DFT results

O9Pb2SnZr3 (P4/mmm) by DFT (PBE) (remark: doubtful) → electron effective mass m* 0.27 m_0
Ca2O6TiZr (Amm2) by DFT (PBE) → volumetric mass density 3.763 g cm⁻³, avg. NN distance rNN 2.004 Å, lattice parameter along the a axis 3.869 Å, b-axis lattice constant 7.766 Å, ⟨dNN⟩ (Ca site, 8-fold coordination) 2.624 Å
Ba3SSi (P3m1), pressure: 2 GPa by DFT (PBEsol) → theoretical band gap Eg 0.34 eV
Cs3Cl2Br (Immm), -1.2% uniaxial strain along [100] by PET-MAD-S 1.6 (machine-learned potential) → mean atomic volume 44.5 Å3/atom